Relaxed structures from a DFT study of B on Se's site in Zn4SeS3 (P-43m)

They can include metastable forms and reference structures, such as a clean host or a free molecule. Learned potentials proposed many of the starting structures, and made any amorphous part.

A periodic cell (BS36Se11Zn48, charge +5), relaxed in r2SCAN:
96
Lattice="5.4591 10.9182 5.4591 5.4591 5.4591 -10.9182 -5.4591 10.9182 -5.4591" pbc="T T T"
Zn 1.387 18.2 -14.564
S 2.729 10.908 -13.636
Zn 4.04 12.277 -12.302
Zn 4.055 23.226 -12.28
Zn 1.103 14.653 -12.012
Se 5.484 10.936 -10.868
S 2.768 13.634 -10.901
Se 0.015 16.426 -10.928
Se 5.44 16.356 -10.912
S 2.691 19.12 -10.924
Se 5.432 21.828 -10.904
Zn 3.97 9.603 -9.573
Zn 1.397 12.308 -9.55
Zn -1.42 14.994 -9.575
Zn 4.05 15.009 -9.469
Zn 1.414 17.793 -9.478
Zn 6.817 17.783 -9.533
Zn 4.033 20.432 -9.51
Zn 6.83 23.15 -9.506
S 0.034 13.712 -8.258
S 8.163 10.93 -8.16
S 2.692 10.967 -8.169
S 5.448 13.656 -8.191
S 2.707 16.381 -8.181
S 8.172 16.365 -8.191
S 5.437 19.107 -8.201
S 2.698 21.837 -8.218
S 5.445 24.565 -8.236
S 5.261 8.324 -8.071
Zn -1.273 12.204 -7.259
Zn 1.58 9.306 -7.085
Zn 9.207 18.051 -7.123
Zn 6.8 15.003 -6.857
Zn 4.036 17.789 -6.883
Zn 1.383 20.433 -6.889
Zn 6.799 20.45 -6.891
Zn 3.995 23.186 -6.883
Zn 3.972 6.823 -6.79
Zn 6.843 9.606 -6.768
Zn 4.061 12.363 -6.845
Zn 1.406 15.007 -6.834
S 2.722 13.676 -5.465
S 8.164 13.672 -5.482
Se -0.033 16.384 -5.484
Se 5.415 16.391 -5.478
S 2.691 19.098 -5.494
Se 5.443 21.861 -5.482
Se -0.006 5.476 -5.439
S 2.698 8.228 -5.424
Se 5.419 10.971 -5.435
S 8.149 19.125 -5.445
Se -0.149 11.055 -5.339
S -2.515 13.372 -5.252
B -1.73 11.908 -4.486
Zn -1.27 9.14 -4.174
Zn 4.042 20.412 -4.178
Zn 1.412 6.854 -4.059
Zn 4.056 15.003 -4.054
Zn 1.382 17.768 -4.104
Zn 6.779 17.767 -4.106
Zn 4.074 9.557 -4.037
Zn 6.824 12.337 -4.042
Zn 1.538 12.449 -3.94
Zn -1.234 15.136 -3.869
Zn 9.195 14.746 -3.798
S -2.51 11.136 -3.026
S 2.769 5.48 -2.753
S -0.059 19.099 -2.753
S 5.408 19.131 -2.752
S 2.661 21.826 -2.82
S 0.038 8.141 -2.667
S 5.441 8.19 -2.748
S 2.723 10.926 -2.72
S 5.439 13.676 -2.736
S 2.722 16.411 -2.75
S 8.138 16.427 -2.735
S 0.109 13.733 -2.646
Zn 1.102 4.378 -1.723
Zn 1.623 20.145 -1.713
Zn 4.055 6.917 -1.388
Zn 1.416 9.558 -1.383
Zn 4.057 12.346 -1.412
Zn 6.797 14.983 -1.397
Zn 4.081 17.723 -1.436
Zn 1.499 15.068 -1.314
Zn -1.228 12.505 -1.239
Se 5.435 10.912 -0.051
S 2.72 8.213 0
S 2.732 13.633 0.018
S 8.184 13.672 -0.039
S 2.668 19.049 -0.028
Zn 6.815 12.328 1.259
Zn 1.438 6.92 1.43
Zn 4.054 9.556 1.357
Zn 4.016 14.993 1.357
S 5.461 13.613 2.705

A periodic cell (BS36Se11Zn48, charge +4, atomic moments summing to 0.5 μB), relaxed in r2SCAN:
96
Lattice="5.4591 10.9182 5.4591 5.4591 5.4591 -10.9182 -5.4591 10.9182 -5.4591" pbc="T T T"
S -0.006 13.756 -13.685
Zn 4.051 12.347 -12.264
Zn 1.405 14.974 -12.272
Zn 1.777 20.763 -12.005
Se 5.454 10.911 -10.892
Se -0.006 10.964 -10.917
S -2.701 13.634 -10.886
S 2.731 13.659 -10.889
S 2.747 19.05 -10.916
Se 5.449 21.853 -10.903
Se 0.037 16.318 -10.823
S 3.013 7.715 -10.634
Zn 4.07 9.593 -9.5
Zn 1.427 12.328 -9.503
Zn 6.842 12.365 -9.52
Zn 4.061 15.001 -9.499
Zn 4.047 20.422 -9.532
Zn 6.83 23.287 -9.541
B 3.924 6.612 -9.367
Zn -1.39 14.942 -9.423
Zn 1.394 17.776 -9.45
S 5.19 7.702 -8.443
S 2.729 5.66 -8.188
S 2.731 10.888 -8.181
S -2.75 10.972 -8.168
S 0.022 13.61 -8.151
S 5.456 13.657 -8.188
S 2.731 16.375 -8.174
S 0.016 19.121 -8.166
S 5.447 19.062 -8.22
S 2.746 21.858 -8.213
S -0.069 8.285 -8.149
Zn 6.523 20.766 -7.23
Zn 4.058 12.334 -6.887
Zn 6.834 14.971 -6.864
Zn 3.995 17.798 -6.855
Zn 1.414 20.476 -6.868
Zn 4.051 23.28 -6.913
Zn 1.402 9.545 -6.816
Zn -1.358 12.303 -6.826
Zn 1.429 14.96 -6.84
Zn 4.02 6.824 -6.489
Se 0.03 5.523 -5.453
Se 5.466 10.944 -5.468
S 2.739 13.618 -5.46
S -2.726 13.654 -5.46
S 8.242 13.746 -5.46
Se 5.392 16.348 -5.504
Se 0.012 16.37 -5.467
S 2.715 19.141 -5.46
S -2.726 8.221 -5.436
S 2.711 8.261 -5.364
Se 0.009 10.923 -5.424
Zn 6.896 12.36 -4.079
Zn -1.344 14.989 -4.056
Zn 4.004 14.977 -4.064
Zn 1.403 17.766 -4.099
Zn 4.01 20.482 -4.096
Zn 1.424 6.875 -3.972
Zn -1.321 9.492 -4.042
Zn 4.112 9.556 -3.989
Zn 1.416 12.324 -4.042
Zn 9.474 15.045 -4.019
Zn 6.51 17.773 -4.022
Zn -3.715 12.454 -3.858
S -2.709 5.515 -2.756
S 5.439 13.64 -2.769
S -2.684 16.432 -2.757
S 0.013 2.768 -2.736
S 2.746 5.455 -2.694
S 0.002 8.17 -2.68
S -2.681 10.86 -2.691
S 2.727 10.923 -2.719
S 0.015 13.66 -2.723
S 2.719 16.397 -2.729
S -0.007 19.134 -2.748
Zn 1.653 20.193 -1.658
Zn 1.396 4.1 -1.37
Zn 4.086 6.868 -1.379
Zn 1.425 9.516 -1.393
Zn -1.317 12.305 -1.396
Zn 4.029 12.309 -1.417
Zn 1.399 15.006 -1.395
Zn -1.354 17.819 -1.389
Zn 4.031 17.774 -1.413
Zn 6.608 14.702 -1.155
S 2.732 8.175 -0.001
Se 0.012 10.89 0.003
Se 5.454 10.936 -0.025
S 2.736 13.671 -0.01
Zn 4.07 9.52 1.328
Zn 1.41 12.311 1.329
Zn 4.049 15.011 1.348
Zn 6.825 12.303 1.374
S 2.713 10.874 2.688
Zn 3.876 12.47 3.719

A periodic cell (BS18Se5Zn24, charge +1, atomic moments summing to 1.2 μB), relaxed in r2SCAN:
48
Lattice="-5.4591 -5.4591 5.4591 -5.4591 5.4591 5.4591 -5.4591 0 -10.9182" pbc="T T T"
Zn -6.916 1.406 -6.863
Zn -9.541 -1.389 -6.834
Zn -9.597 4.111 -6.765
Se -5.538 -0.019 -5.457
S -8.269 -2.775 -5.447
S -8.242 2.732 -5.427
B -10.619 5.116 -5.116
Zn -9.619 -4.154 -4.102
Zn -4.13 1.375 -4.071
Zn -6.924 -1.425 -4.044
Zn -9.555 1.374 -4.032
S -10.963 -2.769 -2.757
S -5.5 -2.735 -2.725
S -8.229 -0.015 -2.715
S -2.768 -0.029 -2.713
S -10.943 2.748 -2.731
S -5.492 2.711 -2.717
Zn -6.912 -4.045 -1.403
Zn -9.563 -1.421 -1.406
Zn -4.125 -1.413 -1.362
Zn -12.375 1.409 -1.399
Zn -6.91 1.395 -1.385
Zn -9.55 4.064 -1.365
S -8.243 -2.746 0.014
Se -10.965 -0.008 -0.018
Se -5.502 0.009 0.024
S -8.224 2.73 0.023
Zn -12.333 -1.409 1.413
Zn -6.919 -1.385 1.392
Zn -1.354 -1.35 1.354
Zn -9.568 1.387 1.398
Zn -6.87 4.048 1.398
Zn -4.117 1.39 1.454
S -5.482 -2.733 2.742
S -13.699 -0.02 2.724
S -8.235 0 2.744
S -2.741 -0.017 2.713
S -5.494 2.762 2.784
Zn -7.155 -3.815 3.828
Zn -9.583 -1.386 4.06
Zn -6.907 1.401 4.073
S -8.237 -2.733 5.5
Se -10.958 0.014 5.464
Se -5.501 0.001 5.464
S -8.194 2.762 5.477
Zn -6.887 -1.382 6.884
Zn -9.534 1.4 6.851
S -8.258 -0.001 8.22

A periodic cell (BS18Se5Zn24, charge +3), relaxed in r2SCAN with forces of up to 0.13 eV/Å left:
48
Lattice="-5.4591 -5.4591 5.4591 -5.4591 5.4591 5.4591 -5.4591 0 -10.9182" pbc="T T T"
Zn -6.955 -1.482 -9.234
S -8.147 0.083 -8.154
Zn -9.517 -1.261 -6.793
Zn -6.792 1.427 -6.77
S -8.224 -2.679 -5.473
Se -5.422 0.021 -5.402
S -8.164 2.761 -5.392
Zn -6.876 -1.35 -4.059
Zn -12.29 -1.3 -4.065
Zn -9.499 1.419 -4.024
Zn -9.271 -3.759 -3.782
S -2.879 -0.296 -2.914
S -10.951 -2.681 -2.722
S -8.192 0.013 -2.729
S -13.624 0.072 -2.659
S -10.9 2.745 -2.693
Zn -14.674 -1.663 -1.626
Zn -4.41 -1.461 -1.505
Zn -6.953 -4.071 -1.359
Zn -9.515 -1.35 -1.381
B -1.871 -0.394 -1.369
Zn -6.835 1.388 -1.442
Zn -12.281 1.45 -1.299
Zn -9.527 4.08 -1.345
S -8.203 2.667 -0.066
S -8.179 -2.679 0.022
Se -10.912 0.009 0.014
Se -5.449 0.008 0.011
Zn -6.778 3.921 1.19
Zn -3.946 1.381 1.289
Zn -9.557 -3.909 1.384
Zn -12.272 -1.347 1.444
Zn -6.885 -1.341 1.421
Zn -9.513 1.402 1.388
S -5.337 2.742 2.59
S -13.702 -0.009 2.732
S -11.057 2.612 2.666
S -10.882 -2.667 2.791
S -5.482 -2.628 2.848
S -8.163 0.092 2.752
Zn -6.717 1.452 3.907
Zn -9.446 -1.331 4.067
Zn -6.652 -3.969 4.338
S -7.657 3.489 5.016
Se -10.901 0.062 5.449
S -8.126 -2.63 5.483
Se -5.491 0.134 5.477
Zn -9.912 1.118 7.284

A periodic cell (BS36Se11Zn48, charge +3), relaxed in r2SCAN:
96
Lattice="5.4591 10.9182 5.4591 5.4591 5.4591 -10.9182 -5.4591 10.9182 -5.4591" pbc="T T T"
S 0.03 13.656 -13.644
Zn 1.4 15.009 -12.278
S 2.764 8.222 -10.911
Se 0.03 10.924 -10.928
S 2.717 13.656 -10.939
Se -0.001 16.392 -10.909
S 2.737 19.1 -10.928
Se 5.409 21.881 -10.933
Zn 4.014 14.996 -9.556
Zn 4.062 9.581 -9.527
Zn 1.405 12.332 -9.522
Zn -1.399 14.973 -9.532
Zn 1.405 17.788 -9.513
Zn 4.049 20.424 -9.542
S 5.338 13.533 -8.27
S 2.711 5.516 -8.161
S 5.456 8.213 -8.193
S 2.689 10.895 -8.2
S -2.708 10.962 -8.204
S 0 13.653 -8.207
S 2.733 16.387 -8.203
S 5.474 19.135 -8.184
S 2.758 21.832 -8.171
Zn 6.491 14.957 -6.995
Zn 1.381 9.499 -6.874
Zn 6.909 9.536 -6.851
Zn -1.347 12.327 -6.855
Zn 3.949 12.293 -6.865
Zn 1.4 14.973 -6.893
Zn 4.051 17.785 -6.894
Zn 6.901 20.465 -6.871
Zn 4.078 6.881 -6.814
B 9.085 15.904 -6.787
Zn 1.392 20.411 -6.846
Zn 4.072 23.241 -6.815
Zn 9.76 17.809 -6.606
S 8.674 14.333 -5.89
S 2.728 2.729 -5.458
S -2.741 8.211 -5.46
S 2.72 8.196 -5.471
Se 0.019 10.927 -5.471
Se 5.445 10.924 -5.507
S -2.715 13.662 -5.479
S 2.711 13.657 -5.467
Se 0.009 16.373 -5.5
S 2.771 19.128 -5.489
Se -0.009 5.462 -5.423
Se 5.441 16.404 -5.449
Zn 1.501 17.708 -4.172
Zn 1.414 6.869 -4.054
Zn -1.352 9.536 -4.08
Zn 4.037 9.506 -4.079
Zn 1.395 12.335 -4.061
Zn -1.355 15.005 -4.066
Zn 4.028 14.975 -4.084
Zn 6.866 17.831 -4.085
Zn 4.102 20.45 -4.082
Zn -3.779 12.596 -3.798
Zn 9.381 14.873 -3.761
Zn 6.519 11.992 -3.72
S 0.099 19.094 -2.89
S 2.738 5.451 -2.757
S 5.466 8.211 -2.751
S 2.736 10.936 -2.754
S 0.017 2.713 -2.664
S -2.723 5.491 -2.742
S -0.001 8.2 -2.749
S -2.72 10.905 -2.733
S -0.002 13.658 -2.723
S 5.444 13.698 -2.709
S 2.738 16.368 -2.731
S 5.441 19.094 -2.738
Zn 1.67 20.21 -1.687
Zn -1.258 17.761 -1.586
Zn 4.083 6.835 -1.462
Zn 1.408 9.526 -1.456
Zn 1.417 4.111 -1.406
Zn -1.397 6.898 -1.411
Zn -1.362 12.315 -1.376
Zn 4.009 12.329 -1.402
Zn 1.378 15.005 -1.409
Zn 4.071 17.743 -1.402
Zn 6.854 14.997 -1.341
S 2.71 8.134 -0.091
Se -0.01 5.473 -0.032
Se 0.032 10.897 0
Se 5.466 10.958 -0.029
S 2.745 13.696 -0.005
Zn 4.136 9.386 1.171
Zn 1.402 6.845 1.344
Zn 1.314 12.467 1.282
Zn 6.838 12.341 1.407
Zn 1.4 17.755 1.37
Zn 4.072 14.976 1.455
S 2.623 10.632 2.583
S 2.736 5.497 2.711

A periodic cell (BS18Se5Zn24, charge +3), relaxed in r2SCAN:
48
Lattice="-5.4591 -5.4591 5.4591 -5.4591 5.4591 5.4591 -5.4591 0 -10.9182" pbc="T T T"
S -8.126 0.008 -8.152
Zn -6.745 1.391 -6.821
S -8.154 -2.72 -5.523
Se -10.862 0.054 -5.496
Se -5.384 -0.02 -5.432
S -8.084 2.728 -5.428
Zn -12.193 -1.378 -4.096
Zn -6.871 -1.356 -4.086
Zn -9.491 1.438 -4.06
Zn -9.198 -3.818 -3.845
S -10.906 2.891 -2.903
S -10.862 -2.737 -2.746
S -8.175 0.024 -2.745
S -13.517 0.056 -2.743
S -2.761 -0.146 -2.601
Zn -14.591 -1.53 -1.536
Zn -4.439 -1.367 -1.458
Zn -12.18 1.53 -1.459
Zn -6.876 -4.083 -1.386
Zn -9.461 -1.368 -1.381
Zn -6.869 1.411 -1.406
Zn -9.514 4.057 -1.437
Se -10.882 0.043 -0.06
S -8.14 -2.729 0.025
S -8.217 2.71 -0.032
Se -5.578 0.002 0.133
Zn -3.768 1.099 1.134
Zn -6.969 4.131 1.228
Zn -9.603 -3.907 1.325
Zn -1.331 -1.15 1.256
Zn -12.213 -1.342 1.386
Zn -9.514 1.389 1.397
Zn -6.884 -1.509 1.567
S -13.62 -0.031 2.71
S -11.018 2.669 2.668
S -10.897 -2.713 2.775
S -8.19 0.012 2.762
S -5.555 -2.886 2.98
S -5.772 3.33 3.21
Zn -9.458 -1.436 4.072
Zn -4.068 -1.423 4.052
Zn -6.9 1.351 4.102
B -7.016 4.394 4.258
Zn -6.741 -4.375 4.504
S -8.104 3.065 5.226
Se -10.871 0.002 5.438
S -8.114 -2.741 5.509
Zn -9.823 1.108 7.223

A periodic cell (BS18Se5Zn24, atomic moments summing to 0.6 μB), relaxed in r2SCAN with forces of up to 0.13 eV/Å left:
48
Lattice="-5.4591 -5.4591 5.4591 -5.4591 5.4591 5.4591 -5.4591 0 -10.9182" pbc="T T T"
Zn -6.884 1.424 -6.905
S -8.203 -2.804 -5.5
Se -5.497 -0.013 -5.491
S -8.19 2.789 -5.505
Zn -9.476 -4.39 -4.252
Zn -12.281 -1.469 -4.084
Zn -6.899 -1.431 -4.092
Zn -9.529 1.459 -4.104
S -10.865 -2.88 -2.861
S -10.95 2.883 -2.893
S -13.569 0.013 -2.784
S -8.218 -0.003 -2.778
S -2.802 -0.062 -2.744
S -5.454 2.7 -2.72
Zn -9.529 -1.469 -1.479
Zn -12.262 1.488 -1.514
Zn -6.857 -4.078 -1.401
Zn -4.135 -1.427 -1.391
Zn -6.884 1.361 -1.398
Zn -9.537 4.043 -1.433
Zn -14.934 -1.017 -1.21
Se -10.907 -0.001 -0.09
S -8.2 -2.756 -0.009
S -8.2 2.724 -0.011
Se -5.494 -0.007 0.072
Zn -1.464 -1.013 1.189
Zn -9.543 -4.08 1.384
Zn -12.266 -1.427 1.372
Zn -9.514 1.363 1.382
Zn -6.863 4.041 1.414
Zn -6.871 -1.476 1.467
Zn -4.14 1.484 1.496
S -13.596 -0.06 2.726
S -10.946 2.701 2.701
S -8.182 -0.006 2.758
S -2.825 0.012 2.763
S -5.531 -2.892 2.852
S -5.452 2.874 2.864
Zn -4.117 -1.469 4.066
Zn -9.504 -1.432 4.075
Zn -6.872 1.458 4.082
Zn -6.934 -4.398 4.25
Se -5.47 0.002 5.448
B -5.46 5.422 5.443
S -8.199 -2.802 5.481
Se -10.902 -0.01 5.472
S -8.206 2.793 5.485
Zn -9.512 1.423 6.89

A periodic cell (BS18Se5Zn24, atomic moments summing to 0.6 μB), relaxed in r2SCAN with forces of up to 0.14 eV/Å left:
48
Lattice="-5.4591 -5.4591 5.4591 -5.4591 5.4591 5.4591 -5.4591 0 -10.9182" pbc="T T T"
B -5.721 0.158 -10.559
S -8.161 -0.025 -8.184
Zn -9.31 3.789 -7.028
Zn -9.487 -1.411 -6.869
Zn -6.822 1.337 -6.835
S -8.17 -2.728 -5.449
Se -10.922 -0.049 -5.439
Se -5.422 -0.037 -5.413
S -8.181 2.687 -5.403
Zn -9.687 -4.087 -4.342
Zn -12.322 -1.421 -4.015
Zn -6.839 -1.425 -4.02
Zn -9.547 1.343 -4.012
S -10.924 -2.768 -2.722
S -13.68 -0.004 -2.674
S -8.181 -0.031 -2.697
S -10.943 2.7 -2.74
S -5.464 2.69 -2.698
S -2.662 -0.002 -2.619
Zn -6.896 -4.105 -1.433
Zn -9.514 -1.453 -1.382
Zn -4.031 -1.433 -1.362
Zn -12.29 1.398 -1.357
Zn -9.525 4.039 -1.434
Zn -6.858 1.368 -1.348
S -8.183 -2.779 0.024
Se -5.462 -0.053 0.041
Se -10.913 -0.048 0.017
S -8.197 2.721 0.018
Zn -6.87 -1.453 1.437
Zn -4.063 1.343 1.432
Zn -9.518 1.372 1.41
Zn -6.895 4.075 1.42
Zn -9.477 -4.103 1.469
Zn -12.318 -1.391 1.466
S -13.715 0.01 2.675
S -5.46 -2.768 2.786
S -8.195 -0.036 2.75
S -10.9 2.7 2.757
S -5.501 2.705 2.768
Zn -9.516 -1.444 4.082
Zn -6.895 1.349 4.116
Zn -6.677 -4.129 4.281
S -8.188 -2.765 5.516
Se -10.939 -0.04 5.456
S -8.211 2.668 5.509
Zn -6.746 4.1 6.677
Zn -9.575 1.373 6.874

A periodic cell (BS18Se5Zn24, charge +2, atomic moments summing to 0.6 μB), relaxed in r2SCAN:
48
Lattice="-5.4591 -5.4591 5.4591 -5.4591 5.4591 5.4591 -5.4591 0 -10.9182" pbc="T T T"
Zn -6.979 -1.509 -9.032
S -8.256 0.037 -8.066
Zn -9.587 -1.403 -6.719
Zn -6.919 1.449 -6.732
S -8.204 -2.744 -5.402
Se -10.968 0.025 -5.357
Se -5.489 0.02 -5.431
S -8.27 2.798 -5.383
Zn -6.821 -1.396 -4.01
Zn -9.489 1.388 -4.007
Zn -9.298 -3.829 -3.74
S -2.71 0.046 -2.904
S -10.973 -2.743 -2.676
S -8.178 -0.017 -2.707
S -5.446 2.716 -2.686
S -13.678 -0.077 -2.57
S -10.888 2.681 -2.609
Zn -4.101 -1.223 -1.574
Zn -6.821 -4.041 -1.359
Zn -9.528 -1.368 -1.375
Zn -6.83 1.355 -1.374
Zn -12.326 1.345 -1.285
Zn -9.518 4.078 -1.298
S -8.168 -2.703 -0.021
Se -5.424 -0.066 0.029
S -8.184 2.683 -0.009
Se -10.91 -0.027 0.066
Zn -9.541 -3.974 1.342
Zn -3.995 1.368 1.326
Zn -6.847 4.032 1.289
Zn -6.858 -1.442 1.431
Zn -9.482 1.376 1.424
Zn -12.303 -1.413 1.46
S -5.389 2.72 2.591
S -13.647 -0.017 2.79
S -8.142 0.001 2.766
S -10.87 2.71 2.752
S -5.492 -2.77 2.865
Zn -6.657 1.331 3.923
Zn -9.426 -1.47 4.06
Zn -6.806 -4.296 4.165
Zn -4.266 4.073 4.218
B -6.268 4.63 4.767
S -7.533 3.376 5.153
S -8.088 -2.816 5.446
Se -10.824 -0.003 5.424
Zn -6.916 -1.429 6.902
Zn -9.838 1.046 7.273

A periodic cell (BS18Se5Zn24, charge +5), relaxed in r2SCAN with forces of up to 0.12 eV/Å left:
48
Lattice="-5.4591 -5.4591 5.4591 -5.4591 5.4591 5.4591 -5.4591 0 -10.9182" pbc="T T T"
Zn -6.968 -1.59 -9.138
S -8.153 0.017 -8.118
Zn -9.509 -1.384 -6.769
Zn -6.775 1.392 -6.777
S -8.186 -2.737 -5.466
Se -10.866 0 -5.393
Se -5.438 -0.047 -5.414
S -8.13 2.704 -5.368
Zn -12.227 -1.385 -4.015
Zn -6.886 -1.379 -4.038
Zn -9.473 1.38 -4.008
Zn -9.262 -3.8 -3.793
S -10.923 -2.741 -2.696
S -13.574 0.027 -2.674
S -8.177 -0.006 -2.714
S -10.849 2.702 -2.682
S -2.483 -0.199 -2.476
Zn -14.591 -1.58 -1.487
Zn -6.899 -4.032 -1.433
Zn -9.507 -1.353 -1.395
Zn -4.421 -1.353 -1.386
Zn -6.917 1.439 -1.445
Zn -9.497 4.098 -1.373
Zn -12.228 1.412 -1.284
S -8.158 -2.709 -0.008
Se -10.875 -0.015 0.033
S -8.213 2.723 -0.008
Se -5.544 0.101 0.068
Zn -9.837 -3.709 1.1
Zn -3.709 1.064 1.1
Zn -6.822 4.098 1.071
Zn -6.9 -1.382 1.393
Zn -12.276 -1.332 1.439
Zn -9.518 1.412 1.403
S -5.412 -2.668 2.729
S -13.66 -0.009 2.735
S -8.197 -0.002 2.719
S -10.951 2.709 2.695
S -10.922 -2.697 2.786
S -5.679 3.042 3.01
B -7.088 3.88 3.842
Zn -7.035 -3.673 3.885
Zn -9.506 -1.379 4.03
Zn -6.843 1.137 4.097
S -7.937 3.044 5.239
Se -10.85 0.09 5.38
S -8.176 -2.665 5.518
Zn -9.808 1.063 7.209

A periodic cell (BS36Se11Zn48, charge +5), relaxed in r2SCAN:
96
Lattice="5.4591 10.9182 5.4591 5.4591 5.4591 -10.9182 -5.4591 10.9182 -5.4591" pbc="T T T"
S 2.707 16.343 -13.668
S 0.045 13.625 -13.625
Zn 1.404 15.002 -12.258
Zn 4.066 22.909 -12.308
S 2.715 8.208 -10.872
Se 0.022 10.93 -10.901
S 2.719 13.648 -10.918
S -2.704 13.664 -10.911
Se 5.451 16.328 -10.923
Se 0 16.38 -10.899
S 2.735 19.092 -10.932
Zn 6.522 18.113 -9.852
Zn 4.08 9.586 -9.505
Zn 1.415 12.329 -9.499
Zn -1.379 14.985 -9.492
Zn 3.984 14.994 -9.513
Zn 1.395 17.789 -9.521
Zn 4.019 20.417 -9.527
S 2.714 5.498 -8.166
S 0.009 8.206 -8.165
S 5.425 8.183 -8.197
S 2.728 10.917 -8.184
S -2.705 10.959 -8.205
S -0.001 13.645 -8.187
S 5.413 13.635 -8.225
S 2.707 16.396 -8.174
S 5.456 19.146 -8.157
S 2.773 21.831 -8.155
B 9.286 14.761 -7.087
Zn 3.992 12.342 -6.861
Zn 1.373 14.973 -6.873
Zn 4.035 17.794 -6.903
Zn 1.397 20.401 -6.881
Zn 6.868 20.494 -6.851
Zn 4.08 6.862 -6.795
Zn 1.428 9.526 -6.839
Zn 6.849 9.489 -6.84
Zn -1.336 12.324 -6.837
Zn 6.509 15.017 -6.846
Zn 4.075 23.231 -6.793
S 8.443 13.92 -5.695
S 2.731 8.185 -5.459
Se 0.02 10.919 -5.46
Se 5.449 10.935 -5.51
S -2.738 13.642 -5.492
S 2.707 13.67 -5.456
Se -0.049 16.395 -5.469
S 2.753 19.15 -5.458
Se 0.019 5.47 -5.435
S -2.704 8.165 -5.414
Se 5.391 16.452 -5.397
Zn 1.752 17.435 -4.391
Zn -1.341 9.544 -4.056
Zn 4.046 9.515 -4.088
Zn 1.4 12.324 -4.062
Zn -1.382 14.946 -4.067
Zn 4.039 14.94 -4.062
Zn 4.122 20.443 -4.058
Zn 1.421 6.869 -4.042
Zn 6.832 17.803 -4.026
Zn -3.794 12.594 -3.793
Zn 6.526 11.976 -3.708
Zn 9.361 14.808 -3.672
S 5.461 8.212 -2.752
S 0.049 2.748 -2.748
S -2.711 5.471 -2.711
S 2.737 5.456 -2.731
S 0.001 8.192 -2.74
S 2.744 10.933 -2.75
S -0.011 13.632 -2.724
S 5.459 13.688 -2.702
S 2.765 16.372 -2.684
S -0.233 19.38 -2.464
Zn 1.792 20.273 -1.554
Zn 4.057 6.883 -1.467
Zn 1.404 9.534 -1.471
Zn 1.414 4.124 -1.382
Zn -1.394 6.904 -1.395
Zn -1.408 12.284 -1.409
Zn 4.015 12.33 -1.42
Zn 1.393 14.956 -1.438
Zn 4.131 17.771 -1.385
Zn 6.86 14.983 -1.336
Se 5.522 10.989 -0.066
Se -0.011 5.481 -0.013
S 2.695 8.175 -0.044
S 2.76 13.683 0.001
Se 0.054 16.326 0.054
Zn 4.095 9.532 1.057
Zn 1.375 6.869 1.374
Zn 6.894 12.342 1.369
Zn 4.066 15.033 1.409
Zn 1.425 17.746 1.426
S 2.683 5.426 2.684
S 2.991 10.696 2.986
Zn 3.903 12.703 3.899

A periodic cell (BS18Se5Zn24, charge +5), relaxed in r2SCAN:
48
Lattice="-5.4591 -5.4591 5.4591 -5.4591 5.4591 5.4591 -5.4591 0 -10.9182" pbc="T T T"
Zn -7.133 -1.628 -9.231
Zn -6.906 1.394 -6.767
S -8.478 -2.978 -5.677
Se -5.51 -0.021 -5.47
S -8.204 2.753 -5.396
Zn -4.153 1.407 -4.066
Zn -9.495 1.412 -4.008
Zn -9.366 -3.927 -3.683
Zn -6.586 -1.069 -3.686
S -2.807 -0.043 -2.765
S -10.981 -2.74 -2.684
S -5.496 -2.748 -2.676
S -8.256 0.02 -2.663
S -5.5 2.704 -2.718
S -10.881 2.8 -2.737
S -13.897 0.25 -2.469
Zn -6.891 -4.058 -1.371
Zn -9.548 -1.395 -1.358
Zn -4.115 -1.397 -1.387
Zn -12.003 1.39 -1.356
Zn -6.895 1.447 -1.36
Zn -9.504 4.068 -1.315
S -8.252 -2.776 0.001
Se -5.48 -0.008 0.002
S -8.218 2.727 0.037
Se -10.883 -0.029 0.086
Zn -7.257 -1.073 1.084
Zn -12.296 -1.394 1.442
Zn -4.166 1.385 1.413
Zn -9.537 1.461 1.443
Zn -6.915 4.074 1.376
S -2.745 0.072 2.725
S -5.521 2.761 2.725
S -13.652 -0.047 2.763
S -8.24 0.022 2.781
S -5.253 -2.996 3.013
B -3.852 -3.843 3.849
Zn -7.276 -3.919 3.859
Zn -3.925 3.745 3.921
Zn -9.603 -1.393 4.009
Zn -6.894 1.41 4.02
Zn -4.12 -1.086 4.119
Se -10.985 -0.048 5.433
S -8.165 2.791 5.432
S -8.274 -2.737 5.478
Se -5.546 0.109 5.543
Zn -6.583 -1.718 6.538
Zn -9.593 1.422 6.541
